Computed values

| crystal | space group | system | functional | result |
|---|---|---|---|---|
| tetragonal Nb-Pd compound NbPd2 | I4/mmm, tetragonal | - | r2SCAN+rVV10 | volume per atom 15.7 Å³ per atom |
| trigonal Al3In3NP5 | P3m1, trigonal | - | r2SCAN meta-GGA | cell parameter a 3.912 Å; c 19.27 Å |
| rhombohedral Mg-Au-In compound Mg4Au2In | R-3m, rhombohedral | - | HSE06 hybrid DFT | density of electronic states g(E) within roughly 0.4 eV on either side of the Fermi level 0.286 states/eV per atom |
| tetragonal Ca-Ir-Ga compound CaIrGa3 | I4mm, tetragonal | (100) surface plane, 4.2 Å film | HSE06 hybrid DFT | calculated E_gap 0.00 eV |